DFT results

compound	space group	lab value	functional	result
NiSi$_{4}$	P$\bar{3}$m1	-	r²SCAN	crystallographic density D$_{x}$ 3.32 g cm⁻³; energy above the convex hull of competing phases 120 meV atom⁻¹; atomisation energy per atom 4.76 eV per atom; density of states at the Fermi level 0.14 per eV per atom
La3Th	Pmmm	-	r²SCAN	crystallographic density D$_{x}$ 7.60 g cm⁻³; energy above the convex hull of competing phases 17 meV atom⁻¹; atomisation energy per atom 4.42 eV per atom; density of states at the Fermi level 1.13 per eV per atom
LiZn2BS4	Pmn21	-	r²SCAN	crystallographic density D$_{x}$ 3.31 g cm⁻³; energy above the convex hull of competing phases 11 meV atom⁻¹; atomisation energy per atom 3.76 eV per atom
La$_{3}$InAl$_{2}$H$_{18}$	P$\bar{3}$	-	r²SCAN	crystallographic density D$_{x}$ 4.18 g cm⁻³; energy above the convex hull of competing phases 49 meV atom⁻¹
ZrNiGe half-Heusler	-	-	r²SCAN	crystallographic density D$_{x}$ 7.36 g cm⁻³; energy above the convex hull of competing phases -96 meV atom⁻¹; atomisation energy per atom 5.60 eV per atom
Rb2Cd2Si2O7	P-31m	-	r²SCAN	crystallographic density D$_{x}$ 5.34 g cm⁻³; energy above the convex hull of competing phases 21 meV atom⁻¹; atomisation energy per atom 4.78 eV per atom
LiThCuP$_{2}$	P$\bar{3}$m1	-	r²SCAN	crystallographic density D$_{x}$ 6.28 g cm⁻³; energy above the convex hull of competing phases 21 meV atom⁻¹; atomisation energy per atom 4.68 eV per atom
fluorite ThO$_{2}$	-	density = 9.86 g/cm³ (theoretical density), cohesive energy = 8.022 eV per atom (heats of formation)	r²SCAN	crystallographic density D$_{x}$ 9.98 g cm⁻³; atomisation energy per atom 8.07 eV per atom
CsZnSiTe$_{3}$	C2/m	-	GGA-PBEsol	crystallographic density D$_{x}$ 5.04 g cm⁻³
CsPa$_{2}$S$_{6}$	P4/mmm	-	r2SCAN+rVV10	crystallographic density D$_{x}$ 4.55 g cm⁻³; energy above the convex hull of competing phases 210 meV atom⁻¹; atomisation energy per atom 5.17 eV per atom; density of states at the Fermi level 0.43 per eV per atom
Sc$_{2}$Ru$_{2}$Rh$_{4}$C	I4/mmm	-	r2SCAN+rVV10	crystallographic density D$_{x}$ 9.59 g cm⁻³; energy above the convex hull of competing phases 54 meV atom⁻¹; atomisation energy per atom 6.38 eV per atom; density of states at the Fermi level 0.61 per eV per atom
NaSeO$_{2}$F	Cc	-	r²SCAN	crystallographic density D$_{x}$ 3.42 g cm⁻³; energy above the convex hull of competing phases 33 meV atom⁻¹; atomisation energy per atom 3.60 eV per atom
Sr$_{6}$PtAs	R$\bar{3}$	-	r²SCAN	crystallographic density D$_{x}$ 3.70 g cm⁻³; energy above the convex hull of competing phases 82 meV atom⁻¹; atomisation energy per atom 3.05 eV per atom; density of states at the Fermi level 0.47 per eV per atom
Hg$_{2}$ZnCl$_{4}$	Pnma	-	r2SCAN+rVV10	crystallographic density D$_{x}$ 4.89 g cm⁻³; energy above the convex hull of competing phases 94 meV atom⁻¹; atomisation energy per atom 2.14 eV per atom
TlPSe2S	Immm	-	r²SCAN	crystallographic density D$_{x}$ 5.08 g cm⁻³; energy above the convex hull of competing phases 8 meV atom⁻¹; atomisation energy per atom 3.01 eV per atom
TaPd	P4/nmm	-	r²SCAN	crystallographic density D$_{x}$ 14.56 g cm⁻³; energy above the convex hull of competing phases -10 meV atom⁻¹; atomisation energy per atom 6.40 eV per atom; density of states at the Fermi level 0.48 per eV per atom
BaSn$_{4}$Ta$_{4}$O$_{15}$	Cm	-	r²SCAN	crystallographic density D$_{x}$ 6.97 g cm⁻³; energy above the convex hull of competing phases 95 meV atom⁻¹; atomisation energy per atom 6.24 eV per atom
SrPbGeSe4	Ama2	-	r²SCAN	crystallographic density D$_{x}$ 5.54 g cm⁻³; energy above the convex hull of competing phases -5 meV atom⁻¹; atomisation energy per atom 3.68 eV per atom
Li$_{2}$O$_{2}$	Cmce	Li2O2 (P63/mmc): density = 2.26 g/cm³	r²SCAN	crystallographic density D$_{x}$ 2.23 g cm⁻³; atomisation energy per atom 3.68 eV per atom
BiTaO$_{4}$	P2$_{1}$	BiTaO4 (phase not stated): density = 9.149 g/cm³ (from XRD lattice parameters)	r2SCAN+D3	crystallographic density D$_{x}$ 9.20 g cm⁻³
RaBaNi$_{2}$O$_{6}$	P6$_{3}$/mmc	-	r2SCAN+U	crystallographic density D$_{x}$ 7.37 g cm⁻³; energy above the convex hull of competing phases 169 meV atom⁻¹; density of states at the Fermi level 0.21 per eV per atom
RbAcS2	R-3m	-	r2SCAN+rVV10	crystallographic density D$_{x}$ 4.81 g cm⁻³; energy above the convex hull of competing phases -126 meV atom⁻¹; atomisation energy per atom 4.89 eV per atom
PbAs	Fm-3m	-	r²SCAN	crystallographic density D$_{x}$ 8.91 g cm⁻³; energy above the convex hull of competing phases 107 meV atom⁻¹; atomisation energy per atom 2.83 eV per atom; density of states at the Fermi level 0.38 per eV per atom
Al$_{3}$SiCN$_{3}$	Pmn2$_{1}$	-	r2SCAN+D4	crystallographic density D$_{x}$ 3.28 g cm⁻³; energy above the convex hull of competing phases 29 meV atom⁻¹